DFT results

Within HLE16, half-Heusler CoVGe is found to have an average electron effective mass of 0.29 m_e.

Within optB88-vdW+U, AuLuO2 (P63/mmc) is found to have an average electron effective mass of 0.59 m_e.

Within GGA-PBEsol, Zr2ScKO6 (Imm2) is found to have an average electron effective mass of 1.56 m_e.

PdK2S2 (Cmc21) was studied in BLYP, where its average electron effective mass equals 0.80 m_e.